Simulation summary

At the HSE level, Ir5 Pt3 [#123] shows a lowest optical-branch frequency at the BZ center (negative for an imaginary mode) of 49.30 cm⁻¹.
At the PET-OMat-S (machine-learned potential) level, Ag2Pt3Zn [P4/mmm] shows a lowest optical-branch frequency at the BZ center (negative for an imaginary mode) of 46.26 cm⁻¹.
According to MACE-MPA-0 (machine-learned potential), Al1 O2 S1 Y1 [#99] has a lowest optical-branch frequency at the BZ center (negative for an imaginary mode) of 210.0 cm⁻¹.
At the r²SCAN level, N2 Ti1 Y1 [#166] shows a lowest optical-branch frequency at the BZ center (negative for an imaginary mode) of 168.8 cm⁻¹.
According to MACE-MPA-0 (machine-learned potential), Au1 Pd1 Ti1 [#107] has a lowest optical-branch frequency at the BZ center (negative for an imaginary mode) of 120.7 cm⁻¹.
At the GFN1-xTB (tight binding) level, TiIn3N4 [Pm] shows a lowest optical-branch frequency at the BZ center (negative for an imaginary mode) of 68.30 cm⁻¹.
At the PET-OMat-S (machine-learned potential) level, Nb1 Si2 Ti2 [#127] shows a lowest optical-branch frequency at the BZ center (negative for an imaginary mode) of 130.1 cm⁻¹.
At the GGA-PBEsol level, CsRbAu2Br2F4 [Cm] shows a lowest optical-branch frequency at the BZ center (negative for an imaginary mode) of 24.03 cm⁻¹.